Simulation summary

[binary-encounter-Bethe (BEB) theory on Hartree-Fock orbitals with an ωB97M-V threshold] gaseous SnCl(OH), name: chloro(hydroxo)tin (remark: not checked against measurements): electron-impact ionization rate coefficient (Maxwellian electrons, kT = 2 eV) = 2.1e-16 m³/s, electron-impact ionization rate coefficient (Maxwellian electrons, kT = 3 eV) = 1.8e-15 m³/s, electron-impact ionization rate coefficient (Maxwellian electrons, kT = 5 eV) = 1.2e-14 m³/s, electron-impact ionization rate coefficient (Maxwellian electrons, kT = 10 eV) = 6.3e-14 m³/s
[binary-encounter-Bethe (BEB) theory on Hartree-Fock orbitals with an ωB97M-V threshold] gaseous Zn(NMe2)2, name: bis(dimethylamido)zinc (remark: not checked against measurements): electron-impact ionization rate coefficient (Maxwellian electrons, kT = 2 eV) = 1e-15 m³/s, electron-impact ionization rate coefficient (Maxwellian electrons, kT = 3 eV) = 5.7e-15 m³/s, electron-impact ionization rate coefficient (Maxwellian electrons, kT = 5 eV) = 2.9e-14 m³/s, electron-impact ionization rate coefficient (Maxwellian electrons, kT = 10 eV) = 1.3e-13 m³/s
[binary-encounter-Bethe (BEB) theory on Hartree-Fock orbitals with an ωB97M-V threshold] gaseous B(OH)3, name: trihydroxyborane (remark: not checked against measurements): electron-impact ionization rate coefficient (Maxwellian electrons, kT = 2 eV) = 4.6e-17 m³/s, electron-impact ionization rate coefficient (Maxwellian electrons, kT = 3 eV) = 5.5e-16 m³/s, electron-impact ionization rate coefficient (Maxwellian electrons, kT = 5 eV) = 5e-15 m³/s, electron-impact ionization rate coefficient (Maxwellian electrons, kT = 10 eV) = 3.4e-14 m³/s
[binary-encounter-Bethe (BEB) theory on Hartree-Fock orbitals with an ωB97M-V threshold] gaseous GaF2(OH), name: difluoro(hydroxo)gallium (remark: not checked against measurements): electron-impact ionization rate coefficient (Maxwellian electrons, kT = 2 eV) = 2e-17 m³/s, electron-impact ionization rate coefficient (Maxwellian electrons, kT = 3 eV) = 2.9e-16 m³/s, electron-impact ionization rate coefficient (Maxwellian electrons, kT = 5 eV) = 3.2e-15 m³/s, electron-impact ionization rate coefficient (Maxwellian electrons, kT = 10 eV) = 2.5e-14 m³/s